1. Sc4FeBi in C2/c: TASK density of states within about 0.4 eV of the Fermi level 0.717 states/eV per atom
2. Hf2TaSnS8 in P3m1, No. 156, substitutional Ti on the Hf site (site 2 of 2), 1 in 8: rVV10 density of states within about 0.4 eV of the Fermi level 0.238 states/eV per atom